Calculated properties

compound  space group  case  method  remark  result
CN  F-43m  -  DFT (r2SCAN)  -  N(E) within ~0.2 eV of E_F 0.584 states/eV per atom; avg. Fermi velocity v_F 6.156 10⁵ m/s; relative energy vs. the Pnnm polymorph 2084 meV per atom
Sc4ZrN5  I4/m  (100) plane strained biaxially by +1%, remaining dimensions unchanged  DFT (PBEsol)  -  N(E) within ~0.2 eV of E_F 0.145 states/eV per atom; ΔE vs. the undeformed cell 3.877 meV per atom; average of the two in-plane principal stresses (tension taken as positive) 5.382 GPa
CoCl3  P-31m  -  GW (G₀W₀@HSE06)  doubtful: differences from other cells or methods may come from unequal k-meshes, smearings or other settings  absorption edge at α = 10 μm⁻¹ 4.737 eV
ferric iodide  R-3  -  r2SCAN+rVV10  -  largest atomic spin magnetic moment 3.855 μB